Calculated properties

| crystal | space group | system | method | remark | result |
|---|---|---|---|---|---|
| amorphous Si3N4 with 4.3 F and 4.3 NH per nm² | - | reaction N-H* + MoCl5 → N-MoCl4* + HCl, 1.16 nm² cell, gas at 10 Pa | transition-state theory on HSE06-D3(BJ)//r2SCAN+rVV10 | r2SCAN+rVV10 missed its lab check on sticking probabilities; its edge-sharing tetrahedra may be unusually reactive; one patch of a glass that a learned potential made; the slab has a lower form | common logarithm of the net per-site reaction rate in s⁻¹ at 150 °C, competition from other reactions ignored 2.9; common logarithm of the net per-site reaction rate in s⁻¹ at 250 °C, competition from other reactions ignored 2.3; common logarithm of the net per-site reaction rate in s⁻¹ at 350 °C, competition from other reactions ignored 1.8; common logarithm of the net per-site reaction rate in s⁻¹ at 450 °C, competition from other reactions ignored 1.5 |
| Ge(001)-2x1:H | - | neutral Si atom on Ge's site, in-plane supercell area 1.28 nm² | r2SCAN+rVV10 | this method missed its lab check | segregation energy from layer 9 to layer 6, negative if favorable 0.00 eV |
| reaction Ru(dmpd)* → Ru(CH3C(CH)CHC(CH2)CH3)* + H* on Ru(10-15) | - | dmpd: 2,4-dimethylpentadienyl | rev-vdW-DF2 | - | dTS(C-H), breaking bond 1.55 Å; ν‡ (magnitude of the imaginary frequency, fixed slab) 860 cm⁻¹; net Bader charge on the adsorbate in the activated complex -0.48 e; ZPE difference between transition state and initial state -0.16 eV |
| 0.25 ML O(fcc)/Ir(111)-(2×2) | - | C atom (in CHO; bonded to H and O, and to O of the surface) of reacted HCHO (split into CHO (on Ir and O) and H (on Ir)), adsorption density 0.98 nm⁻² | PBEsol ΔSCF on r2SCAN+rVV10 geometries | not checked against measurements; other products may be lower | shift in C 1s binding energy from that of C bonded to 2 H and O in HCHO vapor, after adding the surface's pre-adsorption work function -1.97 eV |
| gaseous Hf(OSiH2OSiH2OSiH2CH3)(MeCp)2(CH3) | - | - | ωB97X-D3(BJ) | - | electric dipole moment 2.88 D |
| beta-SiZr | - | monocrystalline with (010) top facet, current flow along [001], zero surface specularity | r2SCAN + a Boltzmann size-effect model | not checked against measurements; its bulk resistivity comes from a calculation that missed its lab check | 295 K resistivity of a 5 nm-thick film 21.7 μΩ cm; 295 K resistivity of a 10 nm-thick film 16.8 μΩ cm; 295 K resistivity of a 20 nm-thick film 14.0 μΩ cm |
| amorphous SiO2 with 4.1 OH per nm² | - | reaction O-H* + HfCl4 → O-HfCl3* + HCl at a full inhibitor layer of acetic acid (bound by AcOH + OH* → C2H3O2* + H2O; 3.4 per nm²), less one molecule per cell,, 1.45 nm² cell | r2SCAN+rVV10 | one patch of a glass that a learned potential made; the slab has a lower form | reacting H–Cl bond distance at the saddle point 1.36 Å; reacting Hf–O bond distance at the saddle point 2.08 Å; reacting O–H bond distance at the saddle point 1.53 Å; reacting Hf–Cl bond distance at the saddle point 2.90 Å |
| gas-phase reaction ScCl3(NH3) → ScCl3 + NH3 | - | - | a collision-limit estimate on CCSD(T)//PBE0-D3(BJ) | not checked against measurements | log10 k∞ (s⁻¹), upper bound, 200 °C -0.8; log10 k∞ (s⁻¹), upper bound, 300 °C 2.3; log10 k∞ (s⁻¹), upper bound, 400 °C 4.5 |
| 2H-MoS2 | P63/mmc | interstitial As | HSE06 | - | minimum As–S interatomic distance in charge state +3 2.45 Å; minimum As–S interatomic distance in charge state +2 2.46 Å; minimum As–S interatomic distance in charge state +1 2.47 Å; minimum As–S interatomic distance in charge state -1 2.04 Å |
| O interstitial near the amorphous Al₂O₃/amorphous InGa₃Zn₂O₈ interface | - | 1.2 Å into the amorphous Al2O3 from interface 2, bonded to 1 Ga + 1 O + 1 Zn at charge +2, bonded to 2 Al + 1 Zn at charge -2 | HSE06 | one site in one model; a metastable level; the glass itself may hold the carrier; not converged with the cell's size; this method missed its lab check; includes rebonding | mass-weighted structural difference between the equilibrium geometries in charge states 0 and -1 14.7 amu^½ Å |
| rock salt Ga0.75Sc0.25N with In on 4.17% of the cation sites | - | stress-free, one quasi-random Ga34Sc12In2N48 cell | r2SCAN | the same calculation in r2SCAN+rVV10 missed its lab check | energy relative to the wurtzite-type (B4) structure 523.6 meV per formula unit |
| Cr + Au system (two neutral atoms in free space) | - | lowest electronic state located, positive if the negative end points away from Au | scalar-relativistic r2SCAN | - | dipole moment at a separation of 0.7 Å -2.67 D; dipole moment at a separation of 0.8 Å -2.41 D; dipole moment at a separation of 0.9 Å -2.43 D; dipole moment at a separation of 1 Å -2.56 D; dipole moment at a separation of 1.1 Å -2.68 D; dipole moment at a separation of 1.2 Å -2.78 D |